Relaxed structures from a DFT study of the reaction SiH2Cl2(g) → SiH2Cl* + Cl* (dissociative adsorption; SiH2Cl goes to the Ga atom and Cl to the N atom) at two top atoms that face each other across a trough (bare Ga and bare N) on clean GaN(10-10)

They can include metastable forms and reference structures, such as a clean host or a free molecule. Learned potentials proposed many of the starting structures, and made any amorphous part.

A slab (Cl2Ga48H18N48Si), relaxed in r2SCAN+rVV10 with the first 48 atoms held:
117
Lattice="12.7076 0 0 0 10.3482 0 0 0 25" pbc="T T F"
H 0 4.658 6
H 3.177 4.658 6
H 6.354 4.658 6
H 9.531 4.658 6
H 0 9.832 6
H 3.177 9.832 6
H 6.354 9.832 6
H 9.531 9.832 6
H 0 2.281 6.529
H 3.177 2.281 6.529
H 6.354 2.281 6.529
H 9.531 2.281 6.529
H 0 7.455 6.529
H 3.177 7.455 6.529
H 6.354 7.455 6.529
H 9.531 7.455 6.529
Ga 0 0 7.483
Ga 3.177 0 7.483
Ga 6.354 0 7.483
Ga 9.531 0 7.483
N 0 1.949 7.483
N 3.177 1.949 7.483
N 6.354 1.949 7.483
N 9.531 1.949 7.483
Ga 0 5.174 7.483
Ga 3.177 5.174 7.483
Ga 6.354 5.174 7.483
Ga 9.531 5.174 7.483
N 0 7.123 7.483
N 3.177 7.123 7.483
N 6.354 7.123 7.483
N 9.531 7.123 7.483
Ga 1.589 2.587 8.4
Ga 4.765 2.587 8.4
Ga 7.942 2.587 8.4
Ga 11.119 2.587 8.4
N 1.589 4.536 8.4
N 4.765 4.536 8.4
N 7.942 4.536 8.4
N 11.119 4.536 8.4
Ga 1.589 7.761 8.4
Ga 4.765 7.761 8.4
Ga 7.942 7.761 8.4
Ga 11.119 7.761 8.4
N 1.589 9.71 8.4
N 4.765 9.71 8.4
N 7.942 9.71 8.4
N 11.119 9.71 8.4
N 1.589 1.925 10.223
N 4.77 1.93 10.221
N 7.942 1.923 10.212
N 11.115 1.93 10.221
Ga 4.767 5.134 10.247
Ga 7.942 5.145 10.233
Ga 11.118 5.134 10.247
N 1.588 7.096 10.222
N 4.77 7.095 10.221
N 7.942 7.1 10.217
N 11.115 7.095 10.221
Ga 1.588 10.306 10.245
Ga 4.763 10.311 10.241
Ga 7.942 10.306 10.242
Ga 11.122 10.311 10.241
Ga 1.589 5.132 10.25
Ga 3.18 2.584 11.109
Ga 6.369 2.571 11.121
Ga 9.516 2.572 11.121
Ga 12.704 2.585 11.109
Ga 3.18 7.759 11.108
Ga 6.361 7.768 11.115
Ga 9.523 7.768 11.115
Ga 12.704 7.759 11.108
N 6.348 9.7 11.145
N 9.536 9.7 11.145
N 3.182 4.521 11.171
N 6.375 4.516 11.177
N 9.51 4.517 11.177
N 12.702 4.522 11.171
N 0.001 9.695 11.159
N 3.176 9.695 11.159
N 3.179 1.903 13.001
N 6.361 1.924 12.979
N 9.523 1.924 12.979
N 12.706 1.903 13.001
Ga 6.314 5.142 13.036
Ga 9.57 5.142 13.036
N 3.18 7.074 13.002
N 6.362 7.072 12.982
N 9.522 7.072 12.982
N 12.705 7.074 13.002
Ga -0.001 5.129 13.098
Ga 3.178 5.129 13.098
Ga 3.178 10.301 13.084
Ga 6.358 10.308 13.065
Ga 9.526 10.308 13.065
Ga 12.706 10.301 13.084
Ga 1.588 2.717 13.64
Ga 4.773 2.708 13.641
Ga 11.111 2.708 13.641
Ga 1.588 7.896 13.637
Ga 4.777 7.896 13.631
Ga 11.108 7.896 13.631
Ga 7.942 7.883 13.744
N 7.942 9.698 13.83
Ga 7.942 2.514 13.878
N 1.588 4.509 13.898
N 4.777 4.506 13.904
N 11.107 4.506 13.904
N 1.588 9.687 13.886
N 4.771 9.687 13.873
N 11.114 9.687 13.873
N 7.942 4.512 14.003
Si 7.943 4.823 15.711
Cl 7.942 1.987 16.014
Cl 7.942 7.016 15.972
H 6.68 4.57 16.411
H 9.205 4.57 16.41
